Computed values

MS-PBEl gives the (010) surface of ordered Cd₀.₅Zn₀.₅Se₀.₅Te₀.₅ (#9) (t_film = 17.2 Å) an ionization potential of 5.4 eV.